Simulation summary

compound & theory & W-L bond length (L bound through C) [Å] & d_min(W-F), central atom to ligand [Å] & upper end of the range of central W to ligand F distances [Å] & q_IAO of the central W [e] & q_Bader(W), central atom [e] \\
\hline
gaseous WEtF5 & PBE0-D3(BJ) & 2.104 & 1.842 & 1.856 & 2.32 & 3.24 \\